[LAK with a full core hole on r2SCAN geometries] amorphous oxide with a metal composition of In:Ga:Zn = 5:1:6, O atom (neighbours Zn at 1.87 Å (which has 4 O), Zn at 1.87 Å (4 O), Zn at 1.93 Å (4 O)), quenched sample no. 3, free of defects, convolved with a 1 eV broadening function, energies calibrated on the observed peak of ZnO (remark: such values missed their lab check; a learned potential made the glass): O K-edge onset energy (σ = 0.25 Mb) = 531.51 eV, O K-edge XAS centroid (528–548 eV) = 538.72 eV, energy of the 1st of 3 peaks in the oxygen K-edge X-ray absorption spectrum = 535.1 eV, energy of the 2nd of 3 peaks in the O K-edge XANES = 542.6 eV, hν at O K-edge XAS peak 3 of 3 = 546.4 eV
[DFT-r2SCAN] amorphous InGaZnO4 of low density (5.24 g/cm³), O atom (of a hydroxyl; neighbours Ga at 1.89 Å (which has 4 O), Zn at 1.97 Å (4 O); H at 0.966 Å; 0.97 Å from the defect) at an O vacancy holding two H (charge +2; as one H on metal and a hydroxyl; the missing O was bonded to 2 Ga and 1 Zn; nearest metals Ga at 1.7 Å, Ga at 1.9 Å, In at 4.0 Å, Ga at 4.0 Å and Zn at 4.2 Å) (remark: such values missed their lab check; a learned potential made the glass): nuclear quadrupole coupling constant C_Q of ¹⁷O = 7.70 MHz, asymmetry parameter η of the electric field gradient tensor = 0.75
[r2SCAN+rVV10] (0001)-oriented α-Al2O3 with its surface hydroxylated to 15.3 bridging OH per nm², C atom (in C3H9Si; bonded to 3 H and Si; one of 3 alike) of the adsorbed product of the step O-H* + SiMe3Cl → O-SiMe3* + HCl, 0.73 nm⁻² coverage (remark: the product may have lower forms): length of the C–H bond = 1.09 Å, length of the C–Si bond = 1.88 Å, height above the topmost non-hydrogen atom of the adsorbate-free surface = 2.6 Å
[DFT-r2SCAN] ZrN (Fm-3m), C trapped at a vacancy of Zr, C next to 1 N, host N displaced off the lattice sites (remark: not checked against measurements): Eb of interstitial C to the vacancy (no ZPE, Eb > 0 for attraction) = 0.91 eV, Eb of interstitial C to the vacancy (with ZPE, Eb > 0 for attraction) = 0.88 eV
[RPBE//rev-vdW-DF2] the reaction CCHOH* → CHC* + OH* on Ru(0001) (remark: not checked against measurements): reaction energy for separately adsorbed reactants and products = -0.22 eV
[HISS] a Si dangling bond (backed by two O and one Ge) with added Cl near the interface of SiO2 on Ge(001), 1.1 Å into the amorphous SiO2 from interface 2 (remark: one site in one model; a nearby site is lower; a lower state of another sort isn't counted; the site was built around H, so may be tight; a lower structure may be missing; not checked against measurements): binding energy Eb referenced to an isolated Cl atom, positive for a bound state, with the defect charge unchanged at 0 = 4.41 eV
[transition-state theory on r2SCAN+rVV10] FSG (SiOF) with 7 at.% F (modeled as Si36F8O68), one He atom, in the ring of 8 Si and 8 O forming one cell's limiting constriction, whose centre lies 2.41 Å from the nearest atom of the undistorted network, shortest contact 2.52 Å for He···O (remark: not checked against measurements; the glass is a bond-switching model; uncertain by an order of magnitude or more; a real film may be far more permeable): log10 P at 25 °C for that cell (dilute-gas permeability P in mol/(m·s·Pa)) = -14.4, log10 P at 200 °C for that cell (dilute-gas permeability P in mol/(m·s·Pa)) = -13.8, log10 P at 400 °C for that cell (dilute-gas permeability P in mol/(m·s·Pa)) = -13.5, log10 P at 900 °C for that cell (dilute-gas permeability P in mol/(m·s·Pa)) = -13.1
[r2SCAN+rVV10] clean Mo(110) surface, reaction toluidine → C7H8N* + H* (by N-H scission; toluidine = p-toluidine), 1.12 nm² periodic slab model (remark: this method missed its lab check on barriers): barrier height measured from the adsorbed state = 0.89 eV, TS energy relative to separated reactants = -2.66 eV
[LAK on r2SCAN geometries] Ga2O3 in the amorphous phase, O atom (of a hydroxyl; neighbours Ga at 1.88 Å (which has 4 O), Ga at 2.08 Å (5 O); H at 0.977 Å; 0.98 Å from the defect) at interstitial H (charge +1; as a hydroxyl; nearest metals Ga at 2.4 Å, Ga at 2.5 Å, Ga at 2.5 Å, Ga at 2.7 Å and Ga at 2.8 Å) (remark: such values missed their lab check; a learned potential made the glass): nuclear quadrupole coupling constant C_Q of ¹⁷O = 6.15 MHz, asymmetry parameter η of the electric field gradient tensor = 0.73
[LC-ωPBE-D3(BJ)/SMD//B3LYP-D4] aqueous-phase Si–C scission by HF2⁻ in the Si(OH)3-CH2SiH3 cluster model of SiC or SiCO, 2 further explicit waters, etchant at 1 mol/L, an alternative to the lowest path found, dissociative path (remark: this method missed its lab check): effective activation Gibbs energy at 25 °C (maximum rise above the lowest preceding minimum, reactants included) = 175.7 kJ/mol
[rev-vdW-DF2] elementary step CCCHO* + * → CHCC* + O* on Cu(111) (remark: this method missed its lab check): activation energy from the adsorbed reactant = 1.57 eV
[RPBE] Σ3 (11-1)/(-1-15)[1-10] asymmetric tilt grain boundary in fluorite NiSi2 (remark: not checked against measurements; the cut leaves faces that lie above the crystal's plain ones): W_sep (work of separation) = 1.88 J m-2